monoclinic Co3Ni2Pt4 (C2/m); r2SCAN; density: 15.18 g/cm³; energy above competing phases: 57 meV/atom; cohesive energy: 5.21 eV/atom; states at Fermi level: 0.87 per eV per atom
monoclinic Co3NiAlSi3 (Pm); r2SCAN (remark: the magnetic order is undecided); largest atomic moment: 0.72 μB; magnetisation: 0.18 T; size of the spin polarisation at Fermi level: 30 %; lead of parallel spins over the best other order: 3 meV per magnetic atom
orthorhombic MgNi2O3(O2) (Cmcm); r2SCAN; shear modulus: 34 GPa; Young's modulus: 90 GPa
triclinic K16Mg15AlTe16SCl15 (P1), ISPIN = 1; r2SCAN+rVV10; density: 3.15 g/cm³; cohesive energy: 3.30 eV/atom